amorphous InGaZnO4 (cooled at 270 K/ps), O atom (bonded to 2 In, 1 Ga and 1 Zn; 2.82 Å from the defect) at an O vacancy holding two H (charge +2; as one H on metal and a hydroxyl; the missing O was bonded to 2 Ga and 1 Zn; nearest metals Ga at 1.8 Å, Zn at 1.9 Å, Ga at 2.4 Å, In at 2.8 Å and Zn at 3.6 Å)
functional: DFT (r2SCAN)
remark: not checked against measurements; a learned potential made the glass; includes a lasting rearrangement of the glass; without the cell's charged background, about 0.2 eV higher per unit of positive charge; with the core hole its sign may differ
O 1s binding energy shift in the initial-state approximation, relative to the O mean in the pristine film: 0.96 eV
initial-state O 1s core-level binding energy shift relative to the same atom in the defect-free structure: 0.73 eV